DFT (r2SCAN) predicts that Zr12Co6Sb in Im-3 has a μ_0M of 0.048 T and a spin polarization at the Fermi level of 1 %.